DFT results

IrPtCu₂ (space group P4mm), on the lattice of IrNiCu2 / LDA / average DOS within approximately ±0.2 eV of the Fermi level 0.795 states/eV per atom / ⟨vF⟩ 3.910 10⁵ m/s
ScCu₄In (space group F-43m) / WC / average DOS within approximately ±0.2 eV of the Fermi level 0.110 states/eV per atom
TaPdS₂ (space group R-3m), on the lattice of VPdS2 / r2SCAN / average DOS within approximately ±0.2 eV of the Fermi level 0.265 states/eV per atom / ⟨vF⟩ 5.722 10⁵ m/s / orientationally averaged unscreened plasma frequency 3.933 eV / intraband plasma frequency ωp (E ∥ ab) 4.466 eV / intraband plasma frequency ωp (E ∥ c) 2.550 eV / (ρλ)_avg over directions 20.67 10⁻¹⁶ Ω m²
HfNiC (space group P-62m) / MS1 (remark: doubtful: the average over energy may be far from the value at the Fermi level itself, and can even change the other way) / average DOS within approximately ±0.2 eV of the Fermi level 0.164 states/eV per atom
CaMnAs (space group P4/nmm), on the lattice of BaMnAs / rVV10 / average DOS within approximately ±0.2 eV of the Fermi level 0.472 states/eV per atom / degree of spin polarisation around EF -31.62 % / highest spin magnetic moment among all atomic sites 2.052 μ_B
CuTe2S (space group Cm), on the lattice of AgTe2S / HISS / average DOS within approximately ±0.2 eV of the Fermi level 0.236 states/eV per atom / ⟨vF⟩ 5.628 10⁵ m/s
MoSi (space group P4/nmm) / PBEsol / average DOS within approximately ±0.2 eV of the Fermi level 0.353 states/eV per atom / GH 155.8 GPa / Hill Young's modulus EH 382.8 GPa / C11 361.5 GPa / C12 159.4 GPa / C13 164.8 GPa
MoFe₂InN (space group P4/mmm) / PBEsol / average DOS within approximately ±0.2 eV of the Fermi level 0.573 states/eV per atom / degree of spin polarisation around EF -59.59 % / GH 114.6 GPa / Hill Young's modulus EH 293.1 GPa / C11 355.3 GPa / C12 169.8 GPa
W₈NbMo (space group P-1) / MN15-L (remark: doubtful) / average DOS within approximately ±0.2 eV of the Fermi level 0.443 states/eV per atom
CoNi5 (space group P4/mmm) / r2SCAN+SOC / average DOS within approximately ±0.2 eV of the Fermi level 1.101 states/eV per atom / highest spin magnetic moment among all atomic sites 1.945 μ_B / largest absolute orbital contribution to an atom's magnetic moment 0.071 μ_B
Y2Rh3Si (space group R-3m) / r2SCAN+SOC / average DOS within approximately ±0.2 eV of the Fermi level 0.486 states/eV per atom
WMoNiAl (space group F-43m), on the lattice of TaMoNiAl / r2SCAN / average DOS within approximately ±0.2 eV of the Fermi level 0.367 states/eV per atom / ⟨vF⟩ 4.312 10⁵ m/s / degree of spin polarisation around EF 68.34 % / highest spin magnetic moment among all atomic sites 0.721 μ_B
ScPt (space group Cmcm) / AM05 / average DOS within approximately ±0.2 eV of the Fermi level 0.750 states/eV per atom / ⟨vF⟩ 3.930 10⁵ m/s
D03 Fe₃Ga, at 4 GPa / rMS-RPBEl / average DOS within approximately ±0.2 eV of the Fermi level 1.029 states/eV per atom / ⟨vF⟩ 2.627 10⁵ m/s / degree of spin polarisation around EF -55.86 % / highest spin magnetic moment among all atomic sites 2.376 μ_B; vs lab value: Fe3Ga (Fm-3m) at ambient pressure: ordered moment 1.5 μB (for Fe, 298 K, site A)
MgTa₂C (space group R-3m) / HSE06 / average DOS within approximately ±0.2 eV of the Fermi level 0.254 states/eV per atom / ⟨vF⟩ 4.190 10⁵ m/s
TiZrTa₂N₄ (space group Pmm2) / PBEsol / average DOS within approximately ±0.2 eV of the Fermi level 0.358 states/eV per atom / GH 173.6 GPa / Hill Young's modulus EH 439.2 GPa / νH 0.265 / polycrystalline longitudinal elastic wave velocity vl 7.025 km/s / speed of sound (shear waves, polycrystal) 3.970 km/s